Calculated properties

Pd diffusion in bulk Ir was studied in r2SCAN (remark: this method missed its lab check), where its Pd–V pair migration energy (Ir sites) equals 2.60 eV.

a 5-atom rhenium nucleus on the clean NiAl(110) surface (lowest heaped or upright form) was studied in r²SCAN+rVV10 (remark: the program warned about an electronic state), where its shortest Re-Re bond length in the cluster equals 2.42 Å, its distance to the nearest surface Ni atom equals 2.41 Å, its net Bader charge of the cluster equals -1.82 e, its Hirshfeld-partitioned net spin moment on the supported cluster equals 0.2 Bohr magnetons and its cluster–substrate binding energy excluding the relaxation of the detached cluster (positive = bound) equals 12.52 eV.

The recoil ejection of H from the surface of Si(100)-(2×1), with one OH and one H on each dimer, and every OH on the same side of the row (kick along the outward normal to the H atom, which has 1 H-Si bond to the surface and lies 0.64 Å below the highest atom, 1.18 nm² cell at 0 K) was studied in r2SCAN (remark: Bader's method divides the host's own bonds unreliably), where its average QTAIM charge of the Si atoms directly bonded to it before the impulse equals 0.57 e.

interstitial Hf in a-SiN:H with 20 at.% H (charge +4, Fermi level at mid-gap, mean over cells' lowest sites) was studied in DD-PBE0 on r²SCAN geometries (remark: not checked against measurements; the glass is a bond-switching model), where its solution energy (atomic Hf reference) equals -2.61 eV.

The ligand transfer F* + SiBr4 → Br* + SiFBr3, which hands Br to a top Zr atom (originally bonded to 6 F) on β-ZrF4(100) (1.54 nm² cell) was studied in rev-vdW-DF2//r²SCAN+rVV10 (remark: not checked against measurements; the product has a lower form), where its E_rxn, isolated reactants to isolated products equals 0.16 eV and its E_des of the gaseous product equals 0.54 eV.

Within RPBE//rev-vdW-DF2, Ni(CH2CHCH2)Cp adsorbed on Ni-terminated δ-Ni2Si(100) (axes b < a < c) precovered with 1.9 CH2CHCH2 per nm² (1.05 nm² cell) (remark: the same calculation in rev-vdW-DF2 missed its lab check on clean surfaces) is found to have a formation energy against Ni(CH2CHCH2)Cp(g) of 0.56 eV.

Within ωB97M-V//r²SCAN+rVV10, the ligand transfer F* + B(CH3)3 → CH3* + BF(CH3)2, which hands CH3 to a top Al atom (originally bonded to 3 O and 3 F) on fluorinated α-Al₂O₃(0001) with 15.3×10¹⁴ F/cm² (1.37 nm² cell) (remark: not checked against measurements) is found to have a reactant adsorption energy before reaction (negative means binding) of -0.33 eV and a ΔE (separated reactants → separated products, most stable surface structure found) of 1.30 eV.

the activated complex in the gas-phase protolytic reaction between Ta(OH)I₄ and H₂O that yields Ta(OH)₂I₃ and HI (singlet path) was studied in ωB97X-D3(BJ), where its abs(ν_imag) equals 672 1/cm and its Hirshfeld fragment charge (first reactant) equals 0.03 e.